Compound & Space group & System & Theory & Transverse strain (perpendicular to the load and to [010], at 15% tensile strain) [%] & Transverse strain (perpendicular to the load and to [010], at 17.5% tensile strain) [%] & Transverse strain (perpendicular to the load and to [010], at 20% tensile strain) [%] & Transverse strain (perpendicular to the load and to [010], at 22.5% tensile strain) [%] & Transverse strain (perpendicular to the load and to [010], at 25% tensile strain) [%] & Transverse strain (perpendicular to the load and to [010], at 27.5% tensile strain) [%] \\
\hline
InAs & F-43m & in tension along [100], other stresses relaxed & DFT-r2SCAN & -4.2 & -4.7 & -5.1 & -5.6 & -6.0 & -6.5 \\